Compound & Symmetry & System & Theory & Remark & Result \\
\hline
single Au atom adsorbed on Cu(100) at a biaxial strain of −3% & - & - & r2SCAN+rVV10 & this method missed its lab check on metal adatoms & E$_{ad}$, free-atom reference (negative for exothermic adsorption) -3.772 eV \\
reaction MoCp(CO)2(NO)* → MoCp(CO)2* + NO* on Mo(110) precovered with 11.4 O per nm² & - & 1.75 nm² cell & harmonic transition-state theory on r2SCAN+rVV10//rev-vdW-DF2 & the same calculation in rev-vdW-DF2 missed its lab check on clean surfaces' barriers; the layer has a lower arrangement that the search missed; the layer rearranges into a higher form than its reference, and a lower one may exist; may be too fast, as any rise to the separated fragments isn't counted & log10 of the reactive sticking probability at 300 °C, assuming no blocking by the layer 0.0 \\
cubic Y2O3 & Ia-3 & Ge on Y's site next to interstitial O, charge +2, spin 1/2, on the Y site with 6 O at a mean 2.28 Å, about C1 symmetry, nucleus: Y with 6 O at 2.20 to 2.46 Å, 2.35 Å from the atom with the most spin & r2SCAN on HSE06 geometries & - & integrated spin magnetization in the atom's Voronoi volume -0.005 electrons \\
β-Si3N4 & P63/m & C on Si's site next to Ti on Si's site, net spin 1 μB at charge +1 and 0 μB at charge 0, in a metastable form at charge 0 & DFT-HSE06 & such values missed their lab check & reorganisation energy λ for q = +1, starting at the q = 0 equilibrium geometry 0.87 eV; Huang–Rhys factor for lattice relaxation after the charge-state change 0 → +1, evaluated in charge state +1 13; effective vibrational quantum ħΩ at charge +1 along the generalized coordinate Q between charge states +1 and 0 57 meV; reorganisation energy λ for q = 0, starting at the q = +1 equilibrium geometry 0.95 eV; Huang–Rhys factor for lattice relaxation after the charge-state change +1 → 0, evaluated in charge state 0 14; effective vibrational quantum ħΩ at charge 0 along the generalized coordinate Q between charge states +1 and 0 62 meV \\
an N dangling bond (backed by two Si and one Ga) near the interface of Si3N4 on the polar faces of Al0.25Ga0.75N & - & 1.5 Å into the amorphous Si3N4 from interface 1, the metal face, (0001), of Al0.25Ga0.75N against Si3N4, total charge 0, reaction: N-H + H′2 → N-H′ + HH′ & HISS & one path at one site in one model; not checked against measurements & barrier for the forward reaction 1.61 eV; reverse activation energy 1.61 eV; reaction energy (negative = exothermic) 0.00 eV \\
3C-SiC & - & vanadium at the silicon position, 3C polytype, charge -1, spin 1, about Td symmetry, nucleus: V with 4 C at 2.02 Å, part of the defect and with the most spin & DFT-HSE06 & not checked against measurements & ⁵¹V quadrupolar coupling constant 0.00 MHz \\
an O vacancy with added NH near the interface of SiO2 on the polar faces of 4H-SiC & - & 0.9 Å into the amorphous SiO2 from interface 1, the Si face, (0001), of 4H-SiC against SiO2 & HISS & one site in one model; shallow levels aren't counted & stable net charge throughout the forbidden gap of the 4H polytype of SiC 0.00 e \\
amorphous In-Ga-Zn-O (In:Ga:Zn = 3:2:1) & - & Ga atom (bonded to 4 O; 2.46 Å from the defect) at interstitial H (charge -1; as H on metal; nearest metals In at 1.8 Å, Ga at 2.5 Å, Zn at 2.7 Å, In at 3.0 Å and Ga at 3.1 Å) & DFT-r2SCAN & not checked against measurements; a learned potential made the glass; usually not the lowest form at this charge; without the cell's charged background, about 0.2 eV higher per unit of positive charge; with the core hole its sign may differ & initial-state chemical shift of the Ga 1s binding energy from its mean in the defect-free film -0.32 eV; initial-state contribution to the Ga 1s binding energy shift, referenced to the same atom with no defect present -0.12 eV \\
monoclinic HfO$_2$ & - & $\mathrm{Ti_{Hf}}$-$\mathrm{H_{i}}$ pair, net spin 0 μB at charge -1 and 1 μB at charge -2, in a metastable form at charge -2 & DFT-r2SCAN & one charge is never the lowest (negative U); the pair isn't bound at some charges; the host also self-traps holes; from an extrapolated curve; such barriers missed their lab check, and real ones can be far lower & Marcus hole-capture barrier, q = -2 2.14 eV \\
alpha-Al2O3 & R-3c & C on O's site next to Zr on Al's site, charge -1, atom: C with 3 Al at 1.86 to 1.95 Å and 1 Zr at 1.96 Å, part of the defect & r2SCAN ΔSCF & such values missed their lab check & C 1s initial-state CLS vs. C_Al (q = +1) -12.02 eV \\
HfZrO4 & Pc & Y on Hf's site, polar orthorhombic phase, Hf and Zr in alternate (001) planes, charge +1, spin 1, about C1 symmetry, nucleus: Zr with 7 O at 2.06 to 2.24 Å, 4.21 Å from the atom with the most spin & DFT-HSE06 & a lower, rearranged state exists; the defect's images may have set the spin's place; the isotropic part is numerically unsure by about 3 MHz; the isotropic part lacks core polarization & ⁹¹Zr Fermi contact term A$_{iso}$ 6.72 MHz \\
alpha-Bi$_2$Te$_3$ & - & $\mathrm{Pd_{Bi}}$, with the pure elements as reservoirs & DFT-HSE06 & a hybrid suits this metal reservoir poorly; not checked against measurements & midgap formation energy 0.58 eV; favored charge state for the Fermi level at the gap center -1 e; charge-state +1 formation energy (E$_F$ at the VB maximum) 0.34 eV; charge-state 0 formation energy (E$_F$ at the VB maximum) 0.62 eV; charge-state -1 formation energy (E$_F$ at the VB maximum) 1.01 eV; charge-state -3 formation energy (E$_F$ at the VB maximum) 2.36 eV \\
gas-phase ligand exchange TaH3Cp2 + Al(CH3)3 → TaH3(CH3)Cp + Al(CH3)2Cp & - & - & PW6B95-D3(BJ)//ωB97X-D3(BJ) & not checked against measurements & ΔH of reaction at 298 K 191.4 kJ mol⁻¹ \\
H$_3$PO$_4$-aided aqueous reaction of water with the SiGe model cluster Si(GeH$_3$)$_3$-OH that breaks the Si–O bond & - & 3 further explicit waters, etchant at 1 mol/L, associative path & LC-ωPBE-D3(BJ)/SMD//B3LYP-D4 & this method missed its lab check & G(reactant complex) − G(separated reactants) at 25 °C 12.2 kJ mol⁻¹; ΔG(separated reactants → TS1) for Si-O formation with 2 H transfers at 25 °C 73.5 kJ mol⁻¹; Gibbs free energy of the intermediate (adduct) relative to the separated reactants at 25 °C 67.2 kJ mol⁻¹; relative Gibbs energy of TS2 at 25 °C (Si-O cleavage and 2 H transfers, separated reactants set to zero) 72.5 kJ mol⁻¹; Gibbs free energy change from the separated reactants to the product complex at 25 °C 13.2 kJ mol⁻¹ \\
rutile SnO2 & P42/mnm & vacancy of Sn, net spin 1 μB at charge -3 and 0 μB at charge -4 & HISS & an unsure charge correction; from an extrapolated curve; such barriers missed their lab check, and real ones can be far lower & ΔE$_b$ for hole capture, q = -4 (classical, from potential energy curves along the configuration coordinate) 0.66 eV \\
amorphous In-Zn oxide (In:Zn = 5:1) & - & O atom (bonded to 2 In and 2 Zn; 3.45 Å from the defect) at interstitial H (charge -1; as a hydroxyl; nearest metals Zn at 2.2 Å, In at 2.4 Å, In at 2.5 Å, In at 2.7 Å and In at 3.1 Å) & HSE06 on r2SCAN geometries & such values missed their lab check; a learned potential made the glass; the structure isn't a minimum in HSE06; it may ionize in a larger cell; metals trap two of the electrons, and in HSE06 such forms are almost never as stable as charge +1; includes a lasting rearrangement of the glass & NQCC C_Q for ¹⁷O 2.61 MHz \\